Calculations on ordered Mg0.625Cd0.375S (P222) (uniaxially strained by +1% along [100]) with GGA-PBEsol yield a calculated band gap of 2.3 eV.
Calculations on SnSi3C4 (P3m1) (+1% biaxial strain in the (0001) plane) with HSE06@PBE yield a calculated band gap of 2.0 eV.
When BaTiO3 (perovskite, P4mm) is measured, the band gap is 3.3 eV (approximate). With GLLB-SC, we obtain for orthorhombic BaTiO3 a calculated band gap of 4.3 eV.
With GGA-PBE, we obtain for a 2D form of TiMo2S4Se2 (lattice parameters set to TiSn2S4Se2 values) (remark: doubtful: the gap is so narrow that the bands may be crossed or inverted) a calculated band gap of 0.1 eV.
Calculations on Sr2TiSnO6 (Fm-3m) with HSE yield a calculated band gap of 4.7 eV.
With GGA-PBE, we obtain for ordered Ge0.5Sn2.5N4 (Pm) (under biaxial strain of +3% in the (001) plane, other dimensions fixed) a calculated band gap of 0.0 eV.
Calculations on kesterite Ag2ZnSiSe4 with r²SCAN yield a calculated band gap of 1.4 eV.
Experimentally, TiO2 (phase not stated) has a band gap of 3.03 eV (0 K). With rVV10, we obtain for TiO2 (titanium oxide) (P6_222) a calculated band gap of 3.4 eV.